Simulation summary

Crystal & System & Method & Remark & Defect formation energy at the boundary minus that of the same defect in bulk RuAl [eV] \\
\hline
diffusion of the interstitial N along the coincidence interface of RuAl(110) with Ta-terminated WC-type TaN(0001) & 6:10 supercell match, relative rotation 24.7°, with the strain (1.6% and -0.5%) applied to TaN & GGA-PBEsol & the same calculation in r2SCAN missed its lab check; an idealized interface & -1.63 \\
diffusion of the interstitial C along the coincidence interface of RuAl(110) with Ti-terminated TiN(111) & 13:21 supercell match, relative rotation 11.3°, with the strain (1.7% and -1.2%) applied to TiN & RPBE & the same calculation in r2SCAN missed its lab check; an idealized interface & -1.64 \\
diffusion of the substitutional S–V_Ru complex along the [1$\bar{1}$0]-axis Σ3 (111) symmetric tilt grain boundary of RuAl (CsCl type) & - & r²SCAN & not checked against measurements; the defect's lowest form includes an antisite, and might come apart & -1.45 \\